Computed values

crystal, symmetry, case, method, remark, calculated VBM–CBM gap [eV], measured
FrNa2Li3P2, R-3m, -, BEEF-vdW, -, 0.9, -
MnP-type nickel monosilicide, Pnma, -, DFT (r2SCAN), -, 0.0, "band gap 0 eV (metallic, no gap)"
monoclinic Sc₂Ge₂Se₅ (0 1 0), Cm, 8.2 Å thick layer, DFT (r2SCAN), -, 1.5, -
NaCoF3, Pnma, "(100) surface, 11.2 Å film", hybrid DFT (HSE06), not the ground state, 4.8, -
tetragonal TiCuSb, I4/mmm, -, hybrid DFT (HSE06), -, 0.0, -
tetragonal Mn₃Ni, I4/mmm, -, PBEsol+SOC, doubtful, 0.0, -
trigonal CdCo₂F₆ (101̄0), P3̄1m, 13.4 Å thick layer, hybrid DFT (HSE06), -, 3.9, -
O′3-type Na₃SbCo₂O₆, -, -, r²SCAN+rVV10, doubtful: the gap is so narrow that the bands may be crossed or inverted, 0.1, -